Within optB88-vdW, MnPS₃ (C2/m) (+2.4% biaxial strain in the (001) plane) is found to have a magnetic moment of 0.00 Bohr magnetons per atom.
Within SCAN, Li₃Na (Fm3̄m) is found to have a near-Fermi-level density of states (DOS, window half-width ≈ 0.2 eV) of 0.439 states/eV per atom and a mean Fermi speed of 8.863 10⁵ m/s.
W₄Hf₃Si₅ (Cm) (+1.5% biaxial strain in the (001) plane) was studied in optB88-vdW, where its computed bandgap equals 0.00 eV.
LiAg₂PS₄ (I4̄2m) was studied in PET-OMat-S (machine-learned potential), where its wavenumber of the lowest-lying optical phonon at the Brillouin zone centre (negative if imaginary) equals 43.67 cm^-1.
Within MS2, SnO₂ (C222₁) is found to have a computed bandgap of 2.54 eV. When SnO2 (rutile, P42/mnm) is measured, the band gap is 3.54 eV (298 K, direct).
Within PBE, 3R-TaS₂ (R3m) is found to have a near-Fermi-level density of states (DOS, window half-width ≈ 0.2 eV) of 0.733 states/eV per atom and a mean Fermi speed of 2.770 10⁵ m/s.
Within r²SCAN+rVV10, GeTiO3 (Pm-3m) is found to have a volume of 11.4 Å³/atom.
Zr₃Fe₄Sb₂ (P6̄2m) was studied in SCAN (remark: doubtful: the average over energy may be far from the value at the Fermi level itself, and can even change the other way), where its near-Fermi-level density of states (DOS, window half-width ≈ 0.2 eV) equals 0.760 states/eV per atom.
Cu₃In₂AlO₆ (C2/m) (+4.5% biaxial strain in the (010) plane) was studied in PBEsol, where its average of the two in-plane principal stresses (tension taken as positive) equals 13.39 GPa.
Within PBE, Nb3V3Fe2 (R3m) is found to have a calculated density of 7.911 g cm⁻³, an average nearest-neighbor distance ⟨dNN⟩ of 2.594 Å, a cell parameter a of 4.316 Å, a lattice parameter c of 21.21 Å and a mean bond length between the Fe site and its 14 nearest neighbours of 2.821 Å.
Within PET-OMat-S+D3(BJ) (machine-learned potential), Sc₃InAlN₅ (R3m) (+2% biaxial strain in the (0001) plane) is found to have a strain energy Es of 12.15 meV/atom and an average of the two in-plane principal stresses (tension taken as positive) of 8.713 GPa.
Within PBEsol, fluorite-type SrCl₂ (Fm3̄m) (started as fluorite) is found to have an ε∞ (isotropic average) of 3.017, a direction-averaged n(0) of 1.737 and a birefringence Δn (ne − no) of 0.000. In experiments on it, the electronic permittivity is 2.7 (fluorite, 80 K) and the refractive index is 1.65 (at 589 nm).
Within MACE-MPA-0 (machine-learned potential), TiCo₃O₆ (R3) is found to have a wavenumber of the lowest-lying optical phonon at the Brillouin zone centre (negative if imaginary) of 93.80 cm^-1.
Li₂AgSb (Fm3̄m) was studied in PET-MAD-S 1.6 (machine-learned potential), where its wavenumber of the lowest-lying optical phonon at the Brillouin zone centre (negative if imaginary) equals 33.56 cm^-1.
Within PBE+D3(BJ), HfSnPtSe₆ (P3m1) (on the lattice of HfTiPtSe6) is found to have a near-Fermi-level density of states (DOS, window half-width ≈ 0.2 eV) of 0.139 states/eV per atom.
Within MACE-MPA-0 (machine-learned potential), La₂LuNbO₇ (Ama2) is found to have a bulk modulus K of 113 GPa.